Ti5ReMo2 [Pmm2] was studied in PET-OMAD-S (machine-learned potential), where its mean atomic volume equals 15.7 Å3/atom.
A neutral iridium monovacancy in Nb3Ru7Ir2 [P-4m2] (relative to the pure elements, supercell of 48 atoms) was studied in r2SCAN+SOC, where its defect formation enthalpy ΔHf equals 3.32 eV.